{"formula": "HI on Rh(111) with 11.9 preadsorbed F atoms per nm²", "case": "lateral cell area: 1.01 nm²", "xc": "rev-vdW-DF2", "remark": "this method missed its lab check on clean surfaces; an adsorbed state may be short-lived", "ΔE_ads (negative for stable adsorption) [eV]": -0.56, "shift in adsorption energy vs. the clean surface (positive if weaker) [eV]": 0.20}
{"formula": "MoOCl4 adsorbed on Mo(321) precovered with 7.2 Cl per nm²", "case": "1.11 nm² cell", "xc": "RPBE//rev-vdW-DF2", "remark": "the same calculation in rev-vdW-DF2 missed its lab check on clean surfaces; an adsorbed state may be short-lived; it may split as it lands", "ΔE_ads (negative for stable adsorption) [eV]": 0.50, "shift in adsorption energy vs. the clean surface (positive if weaker) [eV]": 5.15}
{"formula": "NH3 adsorbed on Ru(0001) precovered with 1.3 hfac per nm²", "case": "1.59 nm² cell, hfac: hexafluoroacetylacetonate", "xc": "rev-vdW-DF2", "remark": "this method missed its lab check on clean surfaces", "ΔE_ads (negative for stable adsorption) [eV]": -1.65}
{"formula": "BF3/GaAs(110), clean surface", "case": "molecularly adsorbed at 0.74 per nm²", "xc": "ωB97M-V//r2SCAN+rVV10", "remark": "the same calculation in r2SCAN+rVV10 missed its lab check", "binding energy to the surface (negative if bound) [eV]": -0.49}
{"formula": "Ti(CH3)2Cp2 adsorbed on Si-terminated C54-TiSi2(111) precovered with 8.8 Cl per nm²", "case": "1.82 nm² cell", "xc": "optB88-vdW//rev-vdW-DF2", "remark": "the same calculation in rev-vdW-DF2 missed its lab check on clean surfaces; the surface itself rearranges; the layer rearranges into a lower form than its reference; may include a further rebuilding of the surface", "ΔE_ads (negative for stable adsorption) [eV]": -0.98}
{"formula": "Mo(C6H6)2 adsorbed on Si-terminated tetragonal MoSi2(112) precovered with 4.8 I per nm²", "case": "1.65 nm² cell", "xc": "RPBE//rev-vdW-DF2", "remark": "the same calculation in rev-vdW-DF2 missed its lab check on clean surfaces; includes a transfer of charge that depends on the cell, and is probably overstated", "ΔE_ads (negative for stable adsorption) [eV]": -0.46, "shift in adsorption energy vs. the clean surface (positive if weaker) [eV]": -0.64}
{"formula": "SiMe3(NMe2) adsorbed on bare tetragonal SrTiO3(001), TiO2-ended", "case": "molecularly adsorbed at 0.83 per nm²", "xc": "rev-vdW-DF2//r2SCAN+rVV10", "remark": "not checked against measurements; the real surface's reconstruction is left out; at best metastable, as a reacted form is lower in r2SCAN+rVV10", "binding energy to the surface (negative if bound) [eV]": -1.38}
{"formula": "iPrOH adsorbed on aminated monoclinic HfO2(001), with 3.8 bridging NH2 and 3.8 bridging OH per nm²", "case": "coverage 0.95 per nm², intact", "xc": "HSE06-D3//r2SCAN+rVV10", "remark": "not checked against measurements; the surface is metastable, as it has a lower form", "binding energy to the surface (negative if bound) [eV]": -1.10}
{"formula": "SF6 on Si(111) terminated by one Cl atom per surface Si atom", "case": "molecularly adsorbed at 0.87 per nm²", "xc": "ωB97M-V//r2SCAN+rVV10", "remark": "not checked against measurements", "binding energy to the surface (negative if bound) [eV]": -0.18}
{"formula": "CF2/α-cristobalite SiO2(101) with 4.9 Si–H nm⁻²", "case": "molecularly adsorbed at 0.61 per nm²", "xc": "r2SCAN+rVV10", "remark": "not checked against measurements; at best metastable, as a reacted form is lower in r2SCAN+rVV10", "binding energy to the surface (negative if bound) [eV]": -0.21}
{"formula": "AlH3(N(CH3)3) adsorbed on Al/Rh-terminated RhAl(110) precovered with 3.0 CH2CHCH2 per nm²", "case": "lateral cell area: 1.01 nm²", "xc": "RPBE//rev-vdW-DF2", "remark": "the same calculation in rev-vdW-DF2 missed its lab check on clean surfaces", "ΔE_ads (negative for stable adsorption) [eV]": -1.01}
{"formula": "EtOH adsorbed on hydroxylated monoclinic ZrO2(001), with 7.5 bridging OH per nm²", "case": "molecularly adsorbed at 0.93 per nm²", "xc": "r2SCAN+rVV10 in VASP", "remark": "not checked against measurements", "binding energy to the surface (negative if bound) [eV]": -1.16}